First-principles data

[HSE06] lithium scandium bromide in C2: net magnetization = 0.00 μB/atom
[r²SCAN+rVV10] zinc-blende ZnS in F-43m: net magnetization = 0.00 μB/atom
[r2SCAN] TbAuGe in P63mc (remark: 4f moments left out): net magnetization = 0.00 μB/atom
[r2SCAN] full-Heusler Ni2ZrSn: net magnetization = 0.00 μB/atom
[r²SCAN+rVV10] CaCoSi in P4/nmm: net magnetization = 0.00 μB/atom
[r2SCAN] Tl2Zn3S4 in Ibam: net magnetization = 0.00 μB/atom
[r²SCAN+rVV10] Al2GeTe4 in R-3m: net magnetization = 0.00 μB/atom
[PBE] MgPtBi in F-43m: net magnetization = 0.00 μB/atom
[r2SCAN] hcp lead in P6_3/mmc: net magnetization = 0.00 μB/atom
[r²SCAN+rVV10] CsNbB2O6 in Pmn2_1: net magnetization = 0.00 μB/atom
[r²SCAN+rVV10] 2H β-gallium selenide: net magnetization = 0.00 μB/atom
[r2SCAN] PdBe2 in I4/mmm: net magnetization = 0.00 μB/atom